DFT results

the aqueous cleavage of the Si-O bond of Si(NHSiH3)2(OH)-OSiH3 (a cluster model of silicon oxynitride) by F⁻, 3 further explicit waters, etchant at 1 mol/L, associative path by LC-ωPBE-D3(BJ)/SMD//B3LYP-D4 (remark: this method missed its lab check) -> activation free energy at 25 °C (largest rise from the reactants or any earlier minimum) 81.0 kJ mol⁻¹, base-10 logarithm of the per-bond Eyring rate in s⁻¹ at 25 °C and an etchant concentration of 1 mol L⁻¹ -1.4
Cl-covered Ge(111), reaction SiH2Cl2(g) + Cl* → H* + SiHCl3(g) (exchange with a surface group; the two bonds swap partners) at a surface Ge atom, 1.25 nm² cell by RPBE//r2SCAN+rVV10 (remark: not checked against measurements) -> E<sub>a</sub> (relative to the adsorbed state) 2.39 eV, transition-state energy relative to the separated reactants 2.54 eV, activation energy of the reverse reaction starting from the adsorbed products 2.82 eV, max(E<sub>j</sub> − E<sub>i</sub>) over all states i and later states j of the reaction path, including the desorbed state 2.54 eV
amorphous InZnO_x (In/Zn = 1/1), O atom (bonded to 2 In and 1 Zn; to 2 In and 2 Zn without the defect; 2.67 Å from the defect) at an O vacancy holding one H (charge +1; as H on metal; the missing O was bonded to 1 In and 3 Zn; nearest metals Zn at 1.9 Å, In at 1.9 Å, Zn at 2.1 Å, Zn at 2.6 Å and Zn at 3.3 Å) by r²SCAN (remark: not checked against measurements; a learned potential made the glass; without the cell's charged background, about 0.2 eV higher per unit of positive charge; with the core hole its sign may differ) -> O 1s XPS binding energy shift (initial-state approximation) referenced to the mean of all O sites in the defect-free film -0.32 eV, O 1s binding energy shift without final-state effects, relative to the same atom in the absence of the defect -0.32 eV
a free-standing (111) film of 2 cation layers cut from polar orthorhombic (Pca21) ZrO2, polar axis c, with 4 H2O taken up on each face and 1 × (H⁺ taken off on the positive face and H⁺ added on the negative face) per 46 Å² cell by HSE06 on r2SCAN+rVV10 geometries (remark: not checked against measurements) -> E<sub>surf</sub> (mean of both faces, relative to the crystal and free H2O at 0 K) -0.20 J/m², total energy referenced to the bulk monoclinic (P21/c) crystal and isolated H<sub>2</sub>O molecules at T = 0 K -78.1 meV per cation, parent bulk phase energy with the monoclinic (P21/c) bulk set to zero 62.7 meV per cation, H<sub>2</sub>O adsorption energy per cell relative to the bare film (negative = favorable) -7.585 eV
amorphous oxide with a metal composition of In:Ga:Zn = 3:1:2, O atom (bonded to 2 In and 1 Ga; 3.25 Å from the defect) at interstitial H (charge +1; as a hydroxyl; nearest metals Zn at 2.4 Å, In at 2.5 Å, Ga at 2.6 Å, Ga at 2.9 Å and In at 2.9 Å) by LAK on r2SCAN geometries (remark: such values missed their lab check; a learned potential made the glass; includes a lasting rearrangement of the glass) -> C_Q(¹⁷O) 4.53 MHz
HfBr<sub>4</sub> (solid), molecular crystal, space group Pa-3, 8 formula units per primitive cell, hypothetical packing copied from the Ti analogue by PBE0-D4//rev-vdW-DF2 (remark: the same calculation in rev-vdW-DF2 missed its lab check on differences between like compounds; the real compound may be bridged, and far less volatile) -> static sublimation energy without vibrational contributions 67.4 kJ mol⁻¹, Δ<sub>sub</sub>H at 298 K 62.4 kJ mol⁻¹, D4 term of the sublimation energy excluding zero-point and thermal effects 76.0 kJ mol⁻¹
AlN (#186), wurtzite phase, tensile loading in the [0001] direction under 4 GPa constant confining pressure, remaining stresses relaxed, stress and strain measured from the hydrostatically compressed state by HSE06 on r2SCAN geometries (remark: not checked against measurements) -> ideal tensile strength (ITS) estimate at the critical strain from r2SCAN 47.4 GPa
the reaction SiClF* → SiF* + Cl* on Ni-terminated δ-Ni2Si(100) (axes b < a < c) by RPBE//rev-vdW-DF2 (remark: not checked against measurements) -> Δ<sub>r</sub>E for separately adsorbed species -0.22 eV
GaN, iron interstitial defect (Fe<sub>i</sub>), charge-state-specific ground-state geometry by HSE06 (remark: not checked against measurements) -> hydrostatic strain-induced shift in formation energy for charge state q = +3 at ΔV/V = -1.5%, with E<sub>F</sub> at the valence band maximum 276 meV, hydrostatic strain-induced shift in formation energy for charge state q = +3 at ΔV/V = +1.5%, with E<sub>F</sub> at the valence band maximum -270 meV, change in defect formation energy at -2% biaxial strain in the (001) plane for charge state +3, with the Fermi level at the VBM 791 meV, change in defect formation energy at +2% biaxial strain in the (001) plane for charge state +3, with the Fermi level at the VBM -328 meV, change in defect formation energy at -1% strain under uniaxial stress along [100] for charge state +3, most favorable orientation, Fermi level at the VBM 240 meV, change in defect formation energy at +1% strain under uniaxial stress along [100] for charge state +3, most favorable orientation, Fermi level at the VBM -22 meV
α-Al<sub>2</sub>O<sub>3</sub> (#167), calcium substitutional on aluminum (Ca<sub>Al</sub>), charge -1, atom: O with 3 Al at 1.79 to 1.91 Å and 1 Ca at 2.08 Å, 2.1 Å from the defect by r²SCAN -> ground-state Bader charge of O -1.62 e, change in O Bader charge relative to the perfect crystal 0.05 e
amorphous InGaZnO<sub>4</sub> bearing 6.9 OH groups per square nanometer, N atom (bonded to H and 2 C, and to Ga of the surface; donating an H bond to O) of intact adsorbed HNMe2, adsorbed at an areal density of 0.86/nm² by HSE06 ΔSCF on r2SCAN+rVV10 geometries (remark: its lab check passed, but had no case like this; one small patch, and a learned potential made the glass; the surface is metastable, as it has a lower form) -> binding energy E<sub>b</sub> of the nitrogen 1s level with respect to the vacuum level of the surface without adsorbates (calibrated to one measured line) 405.13 eV
an isolated pair of neutral H and Al atoms, lowest electronic state found, spin-unrestricted by scalar-relativistic r2SCAN -> ⟨S²⟩(R = 0.25 Å) 2.01, ⟨S²⟩(R = 0.3 Å) 2.01, ⟨S²⟩(R = 0.35 Å) 2.01, ⟨S²⟩(R = 0.4 Å) 2.01, ⟨S²⟩(R = 0.45 Å) 2.01, ⟨S²⟩(R = 0.5 Å) 2.01